DFT results

## anatase TiO₂, nitrogen–yttrium defect pair (NO–YTi), charge +1, spin 1/2, about Cs symmetry, nucleus: Ti with 5 O at 1.79 to 2.03 Å and 1 N at 2.13 Å, 2.13 Å from the atom with the most spin
DD-PBE0 on HSE06 geometries results
A_iso(⁴⁷Ti): 2.01 MHz
⁴⁷Ti anisotropic hyperfine coupling b (A∥ = a + 2b): 0.22 MHz
quadrupole coupling constant eQV_zz/h for titanium-47: 32.3 MHz
integrated spin magnetization in the atom's Voronoi volume: -0.006 electrons